Simulation summary

VIrGe (space group No. 187); r2SCAN meta-GGA; density of states at the Fermi level 0.60 per eV per atom